{"compound": "cubic CdS(110) covered by cubic CdSe(110)", "method": "r²SCAN+rVV10", "remark": "this method missed its lab check", "electron barrier from the substrate into the film [eV]": -0.07}